Computed values

Task: estimate the DFT-r2SCAN result for an O atom (neighbours Ga at 1.86 Å (which has 4 O), Zn at 2.11 Å (4 O), Zn at 2.13 Å (4 O), In at 2.19 Å (5 O); 2.4 Å from the defect) at an O vacancy holding one H (charge +1; as H on metal; the missing O was bonded to 2 In, 1 Ga and 1 Zn; nearest metals In at 2.1 Å, In at 2.3 Å, Ga at 2.3 Å, Zn at 3.0 Å and Zn at 3.4 Å) in amorphous oxide with a metal composition of In:Ga:Zn = 2:1:3 (remark: not checked against measurements; a learned potential made the glass; without the cell's charged background, about 0.2 eV higher per unit of positive charge; with the core hole its sign may differ).
Answer: initial-state ΔBE(O 1s) vs. the O mean in the defect-free film 0.54 eV and initial-state ΔBE(O 1s) vs. the same atom without the defect 0.43 eV

Q: What does HSE06 on r²SCAN geometries give for Ga-site Mg at the 90° As-core Shockley partial in GaAs (F-43m, No. 216) (Burgers vector 1/6⟨112⟩, line along ⟨110⟩, glide plane (111), core structure: glide set, with the double-period reconstruction, one defect per 16.0 Å of line) (remark: the same calculation in r2SCAN missed its lab check in Si; includes the potential of a charged line, which depends on the cell)?
A: The segregation energy to the dislocation with EF at VBM + 0.25 eV, sign chosen so that positive means attraction is 0.79 eV and the segregation energy to the dislocation with EF at VBM + 1.11 eV, sign chosen so that positive means attraction is 0.79 eV.

Task: estimate the ωB97M-V/SMD//B3LYP-D4 result for the aqueous-phase reaction of H2O2 with the zirconium silicate model cluster Zr(OH)3–OSi(OH)3 that breaks the Zr–O bond but preserves the O–O bond (3 extra explicit H2O, [etchant] = 1 M, incoming ligand coordinates to the metal first) (remark: this method missed its lab check; includes the metal's uptake of water; the metal may hold too few waters; forms with a further bridge, which can be much lower, were left out).
Answer: ΔG(separated reactants → Int3, 25 °C) with the bond unbroken and a new metal-bound group other than H₂O -16.4 kJ mol⁻¹, relative Gibbs energy of TS4 (Zr-O bond breaking, 25 °C, separated reactants set to zero) -0.3 kJ mol⁻¹ and G(product complex) − G(separated reactants) at 25 °C -7.8 kJ mol⁻¹

Task: estimate the DFT-HSE06 result for an O vacancy holding one H in amorphous In-Ga-Zn oxide (In:Ga:Zn = 1:4:1) (mean over 5 sites with 3 Ga around the site) (remark: a learned potential made the glass; not checked against measurements).
Answer: ΔE per H for filling the vacancy from H2(g), q = 0 (empty) → +1 (filled), EF = E_CBM (negative = favorable) -0.15 eV and ΔE per H for filling the vacancy from H2(g), q = +2 (empty) → +1 (filled), EF = E_CBM (negative = favorable) -1.15 eV